HSE06 run on orthorhombic Ag₃Dy₂RbTe₅ (Cmcm) (remark: 4f levels left out) finished: theoretical electronic band gap = 1.56 eV
r2SCAN run on AuInAs2 (P2/m) finished: reflectance at 450 nm = 62 %, reflectance at 550 nm = 66 %, reflectance at 633 nm = 64 %, reflectance at 650 nm = 63 %